DFT (PBEsol) gives the (110) intermetallic V2MnFe surface [P4/mmm, tetragonal] (slab thickness = 6.0 Å) a specific surface energy of 3.10 J m-2.
DFT (r2SCAN) gives the (100) facet of IrPtGe2 (iridium platinum germanide) [Pmn2_1, orthorhombic] (slab thickness = 7.4 Å) a specific surface energy of 1.64 J m-2.
PET-OMat-S (machine-learned potential) predicts that the (11-20) intermetallic CdPb surface [P-6m2, hexagonal] (slab thickness = 10.2 Å) has a specific surface energy of 0.22 J m-2.
MACE-MPA-0 (machine-learned potential) gives the (001) facet of ZnWO4 (zinc tungsten oxide) [P2/c, monoclinic] (slab thickness = 10.0 Å) a specific surface energy of 0.92 J m-2.
In experiments on the (110) surface of InP (F-43m), the surface energy is 0.86 J/m² ((110) face, fracture surface energy). DFT (PBE) predicts that the (110) zinc blende InP surface [F-43m, cubic] (slab thickness = 10.5 Å) has a specific surface energy of 0.59 J m-2.
r2SCAN+rVV10 predicts that the (100) facet of Pd2SnGe (palladium tin germanide) [Pmn2_1, orthorhombic] (slab thickness = 7.1 Å) (remark: doubtful: it includes the strain energy of another functional's geometry) has a specific surface energy of 1.42 J m-2.
DFT (PBE) gives the (11-20) surface of silver subfluoride (Ag2F) [P-3m1] (7.6 Å film) a specific surface energy of 0.58 J m-2.
DFT-LDA gives the (110) surface of MnFe [P4/mmm] (10.3 Å film) (remark: doubtful: it includes the strain energy of another functional's geometry) a specific surface energy of 3.98 J m-2.
r2SCAN+rVV10 gives the (11-20) InAlPAs surface [R3m, rhombohedral] (slab thickness = 16.3 Å) (remark: doubtful: it includes the strain energy of another functional's geometry) a specific surface energy of 0.77 J m-2.
DFT (r2SCAN) predicts that the (010) marcasite-type RuSb2 surface [Pnnm, orthorhombic] (slab thickness = 13.3 Å) (remark: doubtful: it includes the strain energy of another functional's geometry) has a specific surface energy of 1.20 J m-2.
DFT (PBE) predicts that the (100) facet of VTaO4 (vanadium tantalum oxide) [Cmmm, orthorhombic] (slab thickness = 9.9 Å) has a specific surface energy of 1.01 J m-2.
PET-OMat-S (machine-learned potential) gives the (11-20) facet of Ga2AlAs3 (gallium aluminum arsenide) [P3m1, trigonal] (slab thickness = 10.0 Å) a specific surface energy of 0.60 J m-2.
DFT (PBEsol) gives the (100) surface of AlB2N2P [Imm2] (3.8 Å film) a specific surface energy of 2.34 J m-2.
r2SCAN+D3(BJ)-ATM predicts that the (001) ThGeO4 surface [I4_1/a, tetragonal] (slab thickness = 8.6 Å) has a specific surface energy of 1.21 J m-2.
MACE-MPA-0 (machine-learned potential) gives the (111) alpha-Li2O surface (slab thickness = 10.6 Å) a specific surface energy of 0.43 J m-2.
DFT (PBE) gives the (11-20) Pb3C2Ge surface [P3m1, trigonal] (slab thickness = 4.0 Å) a specific surface energy of 0.48 J m-2.
DFT (r2SCAN) predicts that the (11-20) intermetallic PtAu surface [P-6m2, hexagonal] (slab thickness = 8.3 Å) has a specific surface energy of 1.48 J m-2.
DFT-LDA predicts that the (110) intermetallic CuGaAl surface [F-43m, cubic] (slab thickness = 12.2 Å) (remark: doubtful: it includes the strain energy of another functional's geometry) has a specific surface energy of 1.36 J m-2.
DFT (PBE) gives the (100) surface of IrO2 [P42/mnm] (9.1 Å film) a specific surface energy of 1.92 J m-2.
DFT-LDA gives the (010) TaNbCN surface [Cm, monoclinic] (slab thickness = 7.5 Å) (remark: doubtful: it includes the strain energy of another functional's geometry) a specific surface energy of 3.29 J m-2.
PBE+U gives the (11-20) surface of 15R-ZnS [R3m] (3.8 Å film) (remark: doubtful: it includes the strain energy of another functional's geometry) a specific surface energy of 0.34 J m-2.
DFT (PBE) predicts that the (11-20) surface of Cd5SSe2Te2 [R3m] (6.7 Å film) has a specific surface energy of 0.24 J m-2.
PET-OMat-S (machine-learned potential) gives the (010) SnGe3Se2Te2 surface [Cm, monoclinic] (slab thickness = 6.2 Å) a specific surface energy of 0.33 J m-2.
DFT (PBEsol) gives the (010) surface of monoclinic HfO2 [P21/c] (5.2 Å film) a specific surface energy of 2.67 J m-2.
DFT (PBEsol) predicts that the (001) Ni2GeSi surface [P2_1/m, monoclinic] (slab thickness = 17.0 Å) has a specific surface energy of 1.63 J m-2.
DFT-LDA predicts that the (010) Ta2VCN2 surface [Amm2, orthorhombic] (slab thickness = 17.8 Å) has a specific surface energy of 3.93 J m-2.
DFT (PBE) predicts that the (100) facet of ZrTiO4 (zirconium titanium oxide) [Pmn2_1, orthorhombic] (slab thickness = 3.9 Å) (remark: doubtful: it includes the strain energy of another functional's geometry) has a specific surface energy of 0.38 J m-2.
MACE-MPA-0 (machine-learned potential) gives the (110) c-BP surface (slab thickness = 20.9 Å) a specific surface energy of 1.70 J m-2.
PET-OMAD-S (machine-learned potential) gives the (010) facet of ZrW2TiC4 (zirconium tungsten titanium carbide) [C2/m, monoclinic] (slab thickness = 4.7 Å) a specific surface energy of 3.28 J m-2.
EAM (force field) gives the (11-20) surface of Co2PdNi [R-3m] (5.1 Å film) a specific surface energy of 1.95 J m-2.
MACE-MPA-0 (machine-learned potential) predicts that the (11-20) facet of FeCoSi4 (iron cobalt silicide) [R-3m, rhombohedral] (slab thickness = 5.7 Å) has a specific surface energy of 1.51 J m-2.
DFT (PBEsol) gives the (100) facet of Co2NiSi6 (cobalt nickel silicide) [I4/mmm, tetragonal] (slab thickness = 7.5 Å) a specific surface energy of 1.88 J m-2.